MnZn2O3 (#164) by r²SCAN -> magnetic moment 0.83 μB/atom
Ga2CS (#122), at the lattice parameters of Al2CS by r²SCAN -> electron effective mass 0.34 mₑ